DFT results

Task: estimate the HSE06+D3(BJ) result for O_S (site 3 of 4) in orthorhombic Ta2WMoS8 (space group Imm2, No. 44) (substitution level 1/16).
Answer: average DOS within approximately ±0.4 eV of the Fermi level 0.173 states/eV per atom